We ran harmonic transition-state theory on r2SCAN+rVV10//rev-vdW-DF2 on the reaction CCHCHC* → CHCHC* + C* on Rh(100) (remark: the same calculation in rev-vdW-DF2 missed its lab check on barriers) and found that its base-10 logarithm of the forward reaction rate constant in s⁻¹ at 200 °C is -0.4, its base-10 logarithm of the forward reaction rate constant in s⁻¹ at 300 °C is 1.9, its base-10 logarithm of the forward reaction rate constant in s⁻¹ at 400 °C is 3.6 and its log10 of the backward rate constant in site⁻¹ s⁻¹ at 300 °C and unit coverages is 1.0.